DFT results

[r2SCAN meta-GGA] Fe3Ni6Zn in P21/m: nearest neighbours (Ni–Ni) = 2.42 Å, nearest neighbours (Fe–Ni) = 2.46 Å, nearest neighbours (Ni–Zn) = 2.48 Å
[r2SCAN meta-GGA] Ca2CuAg in No. 123: nearest neighbours (Ca–Cu) = 3.08 Å, nearest neighbours (Ca–Ag) = 3.18 Å
[r²SCAN+rVV10] Ba5BiI5 in No. 12: nearest neighbours (Ba–Bi) = 3.37 Å, nearest neighbours (Ba–I) = 3.44 Å
[r²SCAN+rVV10] C14H9LaN2O10 in No. 2: nearest neighbours (H–O) = 0.97 Å, nearest neighbours (H–C) = 1.08 Å, nearest neighbours (C–O) = 1.23 Å, nearest neighbours (N–C) = 1.33 Å, nearest neighbours (C–C) = 1.39 Å, nearest neighbours (La–O) = 2.46 Å
[r²SCAN+rVV10] C28H24Cu2N6O12 in No. 2: nearest neighbours (Cu–O) = 1.93 Å
[r²SCAN+rVV10] SbNSe in No. 14: nearest neighbours (N–N) = 1.09 Å, nearest neighbours (Sb–Se) = 2.55 Å
[r2SCAN meta-GGA] KFeScS3 in No. 11: nearest neighbours (Fe–S) = 2.28 Å, nearest neighbours (Sc–S) = 2.53 Å, nearest neighbours (K–S) = 3.16 Å
[r²SCAN+rVV10] ZrTe2I2 in C2/m: nearest neighbours (Te–Te) = 2.70 Å, nearest neighbours (Zr–I) = 2.94 Å
[r²SCAN+rVV10] NaOsBr6 in C2/c: nearest neighbours (Os–Br) = 2.44 Å, nearest neighbours (Na–Br) = 3.01 Å
[r2SCAN meta-GGA] BaPd3S4 in No. 223: nearest neighbours (Pd–S) = 2.43 Å, nearest neighbours (Ba–S) = 2.97 Å
[r²SCAN+U] CsTiP2O7 in No. 14: nearest neighbours (P–O) = 1.51 Å, nearest neighbours (Ti–O) = 1.98 Å, nearest neighbours (Cs–O) = 3.01 Å
[r²SCAN+rVV10] Pb2BiAuTe2S3 in Pmmn: nearest neighbours (Bi–S) = 2.61 Å, nearest neighbours (Au–Te) = 2.68 Å, nearest neighbours (Pb–S) = 2.81 Å
[r2SCAN meta-GGA] Ag2Ga3 in No. 15: nearest neighbours (Ag–Ga) = 2.61 Å
[r²SCAN+rVV10] CuCd2InSe4 in No. 8: nearest neighbours (Cu–Se) = 2.42 Å, nearest neighbours (Cd–Se) = 2.58 Å, nearest neighbours (In–Se) = 2.59 Å
[r2SCAN meta-GGA] LaZn3In in Cmme: nearest neighbours (Zn–Zn) = 2.46 Å, nearest neighbours (Zn–In) = 2.74 Å, nearest neighbours (La–Zn) = 3.21 Å
[r2SCAN meta-GGA] Sr2Ca6IrPd in Fm-3m: nearest neighbours (Ca–Ir) = 2.80 Å, nearest neighbours (Ca–Pd) = 2.90 Å, nearest neighbours (Sr–Ca) = 4.03 Å
[r²SCAN+U] K2CrCl5·H2O in No. 62: nearest neighbours (O–H) = 0.98 Å, nearest neighbours (Cr–O) = 2.01 Å, nearest neighbours (H–Cl) = 2.12 Å, nearest neighbours (Cr–Cl) = 2.34 Å, nearest neighbours (K–Cl) = 3.22 Å
[r2SCAN meta-GGA] LaNiRhGa2 in No. 129: nearest neighbours (Ni–Ga) = 2.40 Å, nearest neighbours (Rh–Ga) = 2.52 Å, nearest neighbours (La–Ni) = 3.19 Å
[r²SCAN+rVV10] Rb2PdS2 in No. 71: nearest neighbours (Pd–S) = 2.38 Å, nearest neighbours (Rb–S) = 3.35 Å
[r2SCAN meta-GGA] YCu3Al2 in No. 65: nearest neighbours (Cu–Cu) = 2.50 Å, nearest neighbours (Cu–Al) = 2.55 Å, nearest neighbours (Y–Cu) = 2.95 Å
[r2SCAN meta-GGA] YSc2Al9 in No. 123: nearest neighbours (Al–Al) = 2.89 Å, nearest neighbours (Sc–Al) = 2.89 Å, nearest neighbours (Y–Al) = 2.93 Å
[r2SCAN meta-GGA] Ra3ZnNb2O9 in No. 164: nearest neighbours (Nb–O) = 1.93 Å, nearest neighbours (Zn–O) = 2.18 Å, nearest neighbours (Ra–O) = 2.92 Å
[r2SCAN meta-GGA] Ra2LuPuO6 in No. 225: nearest neighbours (Pu–O) = 2.14 Å, nearest neighbours (Lu–O) = 2.21 Å, nearest neighbours (Ra–O) = 3.08 Å
[r²SCAN+rVV10] RbBa2USe5 in No. 71: nearest neighbours (U–Se) = 2.67 Å, nearest neighbours (Ba–Se) = 3.20 Å, nearest neighbours (Rb–Se) = 3.92 Å